First-principles data

B3PW91 predicts that a neutral S-on-Cd antisite (next to 1 S and 3 Se) in Cd5ZnS2Se4 [P31m] (36-atom cell) has a theoretical widest gap in the density of states around E<sub>F</sub> of 1.602 eV, a theoretical energy of the lowest unoccupied state relative to the highest occupied state of 1.602 eV, a total magnetic moment per cell of 2 μB and a maximum site-projected spin moment of 0.583 μB.